According to DFT (PBE), monoclinic Al1 O4 Ta1 (space group C2/m, no. 12) has a minimum Al–neighbor distance d<sub>min</sub> of 1.834 Å.
At the HSEsol level, KMnF3 (space group P4/mmm) (on the lattice of KFeF3) shows a magnetization M of 0.0 μ_B/atom.
According to DFT (PBE), Mg3Sc2N4 (space group C2/c) (on the lattice of Mg3Al2N4) has a mean nearest-neighbor separation of 1.986 Å and a Sc-site bond length averaged over the 4 nearest neighbours of 2.032 Å.
According to r2SCAN meta-GGA, YGa5N6 (space group P3m1) has an E<sub>form</sub> of -0.7 eV atom⁻¹.